Simulation summary

Q: What does GGA-PBEsol give for Al3Pa in P63/mmc, #194?
A: The atomic volume is 19.1 Å³/atom.

Q: What does r²SCAN+rVV10 give for C(0001) [P63/mmc] grown on GaF3(0001) [R-3c] (remark: this method failed a lab check: work of separation)?
A: The work per unit area to separate the interface into two free surfaces is 0.133 J m-2.

Task: estimate the r²SCAN+rVV10 with HSE06 band edges result for SnSe2(0001) [P-3m1]/MoTe2(0001) [P63/mmc].
Answer: Ev(SnSe2) - Ev(MoTe2) -0.817 eV and Ec(SnSe2) - Ec(MoTe2) -0.757 eV

Q: What does r²SCAN+rVV10 give for the TaCo2Te2 homobilayer (remark: this method failed a lab check: work of separation)?
A: The energy per unit area required to separate the layers is 0.377 J m-2.

Task: estimate the r²SCAN+rVV10 result for CaO(100) [Fm-3m] grown on BaTiO3(110) [P4mm].
Answer: work per unit area to separate the interface into two free surfaces 0.685 J m-2, minimum interfacial distance 2.28 angstrom and interface dipole -0.500 eV

Task: estimate the r²SCAN+rVV10 with HSE06 band edges result for the Ti(0001) [P63/mmc]/KI(100) [Fm-3m] contact (remark: this method failed a lab check: a barrier's change between two metals on one substrate).
Answer: barrier height ΦBn 0.840 eV and barrier height ΦBp 3.87 eV

Task: estimate the r²SCAN+rVV10 with HSE06 band edges result for the TaN(100) [Fm-3m]/Mg2SiO4(100) [Pnma] contact (remark: this method failed a lab check: a barrier's change between two metals on one substrate).
Answer: barrier height ΦBn 1.58 eV and barrier height ΦBp 5.20 eV

Q: What does r²SCAN+rVV10 give for Fm-3m TaC(100) on R-3m Bi(0001)?
A: The work per unit area to separate the interface into two free surfaces is 0.711 J m-2, the minimum interfacial distance is 2.91 angstrom and the junction contact potential is -0.501 eV.